| crystal | space group | expt. | theory | result |
|---|---|---|---|---|
| monoclinic Na$_2$CdO$_2$ (sodium cadmium oxide) | C2/c | - | HSE06 | computed direct gap E$_g$^dir 2.37 eV |
| monoclinic AgPbI$_3$ (silver lead iodide) | C2/m | - | r2SCAN | average volume per atom 41.0 A^3/atom |
| rhombohedral BiF$_3$ (bismuth fluoride) | R$\bar{3}$ | BiF3 (cubic, Fm-3m): density 8.3 g/cm³ (298 K) | r2SCAN+D4 | mass per unit volume 5.08 g cm⁻³; E$_{hull}$ (compound itself excluded from the hull) 191 meV per atom |
| hexagonal KHgP (potassium mercury phosphide) | P$\bar{6}$m2 | - | r2SCAN | mass per unit volume 5.35 g cm⁻³; E$_{hull}$ (compound itself excluded from the hull) 51 meV per atom; cohesive energy 1.95 eV atom⁻¹; DOS at E$_F$ 0.02 per eV per atom |